Computed values

Zn2Al5 (C2/m, #12), (100) surface plane, 9.4-Å-thick slab by DFT (PBE) -> work function 4.0 eV
ordered W0.75Mo0.25Si2 (Immm, #71), (010) surface plane, 7.9-Å-thick slab by r2SCAN meta-GGA -> work function 4.6 eV